Calculated properties

harmonic transition-state theory on r²SCAN+rVV10//rev-vdW-DF2 run on CH2CC(C)CHCHC* → CH2CCCHCHC* + C* on Ni/Si-terminated NiSi(111) (remark: the same calculation in rev-vdW-DF2 missed its lab check on barriers) finished: log10 of the forward rate constant in s⁻¹ (200 °C) = -3.2, log10 of the forward rate constant in s⁻¹ (300 °C) = -0.4, log10 of the forward rate constant in s⁻¹ (400 °C) = 1.5
r²SCAN ΔSCF on r²SCAN+rVV10 geometries run on clean W(110), Hf atom (bonded to 4 I, and to 4 W of the surface) of intact adsorbed HfI4, coverage 0.88 per nm² (remark: not checked against measurements; partly dissociated, with a bond stretched by over 18%; less sure for a transition metal in a compound) finished: core-level Hf 4f7/2 binding-energy shift (relative to Hf bonded to 4 I in gaseous HfI4, after adding the adsorbate-free surface's work function) = -3.37 eV, initial-state part of the Hf 4f7/2 shift (relative to Hf bonded to 4 I in gaseous HfI4, after adding the adsorbate-free surface's work function) = -0.85 eV, final-state (screening) part of the Hf 4f7/2 shift (relative to Hf bonded to 4 I in gaseous HfI4, after adding the adsorbate-free surface's work function) = -2.52 eV
rev-vdW-DF2 run on Ta(HCl)NCl2(ads) → TaNCl2(ads) + HCl(ads) on ε-TaN(10-11) (N termination) (remark: this method missed its lab check; freeing the products takes more than this barrier; no saddle was found on the path; a reactant or product has no intact minimum) finished: energy of the proposed path's top above the adsorbed reactant = 0.00 eV
r²SCAN+rVV10 run on a free-standing (-111) film of 5 cation layers cut from monoclinic (P21/c) ZrO2, with 6 H2O taken up on each face per 44 Å² cell (remark: not checked against measurements) finished: mean bond length of OH bound to 2 cations (at the surface) = 2.23 Å, mean Bader charge of OH bound to 2 cations (at the surface) = -0.70 e, mean Bader charge of H2O bound to no cations (at the surface) = -0.01 e, mean bond length of H2O bound to 1 cation (at the surface) = 2.31 Å, mean Bader charge of H2O bound to 1 cation (at the surface) = 0.00 e
r²SCAN+rVV10 with HSE06 band edges run on cubic aluminum antimonide, iron replacing aluminum (Fe(Al)) (remark: such peaks were too low in GaN; this method missed its lab check on levels) finished: emission peak if radiative (electron capture at charge 0) = 0.88 eV
B2GP-PLYP-D3(BJ)//ωB97X-D3(BJ) run on dissociation of CrOBr3 into CrBr3 and O in the gas phase (remark: not checked against measurements; spin-contaminated) finished: bond dissociation energy at 0 K = 4.06 eV
ωB97M-V//ωB97X-D3(BJ) run on the gas-phase dissociative electron attachment e⁻ + RhCl(CO)3 → Rh(CO)3⁻ + Cl (remark: not checked against measurements) finished: thermochemical threshold energy at 0 K = 1.55 eV
RPBE//rev-vdW-DF2 run on the reaction C2H6* → 2 CH3* on Ru/Si-terminated CsCl-type RuSi(110) (remark: not checked against measurements) finished: reaction energy (each species adsorbed separately) = 1.06 eV
optB88-vdW//r²SCAN+rVV10 run on clean Cu(111), reaction aniline → NHPh* + H* (by N-H scission), 0.88 nm² cell (remark: r2SCAN+rVV10 missed its lab check on barriers) finished: activation barrier (from the adsorbed state) = 1.56 eV, transition-state energy (relative to the separated reactants) = 0.60 eV
rev-vdW-DF2 run on the reaction CH3CH(CH3)NC* → CH3CH(CH2)NC* + H* on Ni(111) finished: C-H distance in the transition state (breaking bond) = 1.62 Å, magnitude of the transition state's imaginary frequency (rigid slab) = 839 cm-1, net Bader charge on the adsorbate in the transition state = -0.45 e, zero-point correction to the forward barrier = -0.20 eV
BEEF-vdW on rescaled rev-vdW-DF2 geometries run on Ta in place of one Si atom 0.4 Å below the Si-terminated NbSi2(10-12) surface (remark: the same calculation in rev-vdW-DF2 missed its lab check on pure metals) finished: substitution energy (Ta taken from solid Ta, Si returned to solid Si) = 1.93 eV, segregation energy (from the like site 4.1 Å deep, negative if this site is favored) = 0.12 eV
ωB97X-D3(BJ) run on gaseous SiCl2(SMe), name: dichloro(methanethiolato)silicon finished: shortest Si-Cl distance (center to ligand) = 2.045 Å, longest Si-Cl distance (center to ligand) = 2.059 Å, Si-S distance = 2.106 Å, Cl-Si-Cl angle = 109 degrees, smallest Cl-Si-S angle = 106 degrees, largest Cl-Si-S angle = 111 degrees